DFT results

With MVS, we obtain for CoCrF6 (R-3) (on the lattice of CoWF6) a net magnetization of 0.79 μ_B/atom.
With PBEsol+SOC, we obtain for Pt2NiGa (P4/mmm, No. 123) a net magnetization of 0.01 μ_B/atom.
With DFT-r2SCAN, we obtain for TiZr2MoN4 (P3m1, No. 156) a net magnetization of 0.19 μ_B/atom.
Calculations on Gd2BiO2 (I4/mmm) (+2% biaxial strain in the (001) plane) with SCAN+rVV10 yield a net magnetization of 2.81 μ_B/atom.